DFT results

DFT (PBEsol) run on Q³ α-cristobalite SiO₂(101) surface (4.9 SiOH nm⁻²), band of the C-C stretch of CH bonded to two C and Hf (the higher in wavenumber of 2 such; 2 modes per cell) at the reacting site before the step O-Hf(C5H5)(OH)2* + H2O → O-Hf(OH)3* + CpH (earlier: HfCp(NMe2)3 binds at O-H and loses NMe2 as HNMe2, then H2O replaces the grafted group's NMe2 with OH, releasing HNMe2 (twice)), 1.6 nm² cell (remark: not checked against measurements; rough, from few k-points) finished: IR band intensity per simulation cell (sum over both field directions parallel to the surface) = 0.4 km/mol
rev-vdW-DF2 run on otherwise H-saturated Si(110) surface, band of the Ge-Si stretch of SiH bonded to two Cl and Ge (one mode per cell) at the reacting site after the step SiH2Cl2(g) → SiHCl2* + H* (at two bonded surface atoms (bare Ge and bare Ge)), 1.3 nm² cell (remark: not checked against measurements; the product may have lower forms) finished: infrared intensity I_⊥ (per cell, field perpendicular to the surface plane) = 0.1 km/mol
DFT (PBEsol) run on β-Si₃N₄(0001) surface terminated with 6.0 OH and 6.0 NH per nm², band of the N-H stretch of hydrogen-bonded NH bonded to two Si (one mode per cell) at the reacting site after the step O-H* + Hf(NMe2)4 → O-Hf(NMe2)3* + HNMe2, 1.5 nm² cell (remark: not checked against measurements; the product may have lower forms; rough, from few k-points) finished: IR band intensity per simulation cell (sum over both field directions parallel to the surface) = 270 km/mol
DFT (PBEsol) run on amorphous InGaZnO₄ with a surface OH density of 6.9 nm⁻², band of the umbrella of CH3 bonded to Si (3 modes per cell) at the reacting site after the step O-H* + SiMe3(NMe2) → O-SiMe3* + HNMe2, 1.2 nm² cell (remark: not checked against measurements; one small patch, and a learned potential made the glass; the product may have lower forms; rough, from few k-points) finished: IR band intensity per simulation cell (sum over both field directions parallel to the surface) = 100 km/mol
DFT (PBEsol) run on Ru(0001) with no preadsorbed species, band of the skeletal bend at Si bonded to three F and two Ru (mixed with the symmetric Ru-Si stretch of Si bonded to three F and two Ru; the higher in wavenumber of 2 such; one mode per cell) at the reacting site before the step F* + SiF3* → SiF4 (earlier: SiF4 dissociates at its bond to F), 1.0 nm² cell (remark: not checked against measurements) finished: infrared intensity I_⊥ (per cell, field perpendicular to the surface plane) = 33 km/mol
DFT (PBEsol) run on amorphous HfO₂ with a surface OH density of 6.7 nm⁻², band of the O-H stretch of OH bonded to two Hf (the higher in wavenumber of 2 such; one mode per cell) at the reacting site after the step O-HfCl3* + H2O → O-HfCl2(OH)* + HCl (earlier: HfCl4 binds at O-H and loses Cl as HCl), 1.2 nm² cell (remark: not checked against measurements; one small patch, and a learned potential made the glass; the product may have lower forms) finished: infrared intensity I_⊥ (per cell, field perpendicular to the surface plane) = 3.2 km/mol